Computed values

With rVV10, we obtain for Sb substituting for Zn (next to 2 Br and 2 Cl) in Zn2Cl3Br (Pmm2) (1 in 8) a substitution energy of 2.51 eV.
Calculations on Te incorporated on the Bi sublattice (TeBi) in Bi2Au3KRb2 (R-3m) (1 out of 8) with AM05 (remark: doubtful) yield a net magnetic moment of the simulation cell (spin only) of 0.000 μB and a maximum local spin moment of 0.000 μB.
With PBEsol, we obtain for TaRb2Cl6 (Fm-3m) (remark: without LO-TO splitting) a highest optical phonon frequency at Γ of 342 cm⁻¹.
Calculations on a neutral S-on-Cr antisite (SCr) in AgCr2S4 (I41/amd) (supercell size: 28 atoms, reference: pure elements) with SevenNet-0 (machine-learned potential) yield a defect formation energy of 3.39 eV.
Calculations on Ga2In2Se3S (Fmm2) with LDA (remark: doubtful: it includes the strain energy of another functional's geometry) yield an E_mix (ref. InGaSe2 and InGaS2, both I4/mcm) of 2.720 meV/atom.
With HSE06+D3, we obtain for a sheet of Cu2SnCl6 (R3) (4 layers) a cleaving energy of 0.20 J m-2.
Calculations on Pd3Mg2Sb (P-3m1) with PET-MAD-S 1.6 (machine-learned potential) yield a stiffness matrix element C44 of 24.81 GPa, a Poisson's ratio (Voigt–Reuss–Hill average) of 0.365, a longitudinal sound velocity vl (polycrystalline) of 4.088 km s⁻¹, a polycrystalline shear wave velocity of 1.883 km s⁻¹ and a θD from elastic constants of 247.5 K.
Calculations on PtCo (I41/amd) with MS-PBEl yield a density of states within about 0.2 eV of the Fermi energy of 0.779 states/eV per atom, a mean Fermi velocity ⟨vF⟩ of 3.589 10⁵ m/s, a spin polarisation in the vicinity of the Fermi level of -46.77 % and a maximum local spin moment of 1.996 μB. When PtCo (CuAuI type, P4/mmm) is measured, the ordered moment is 1.6 μB (for Co, ordered).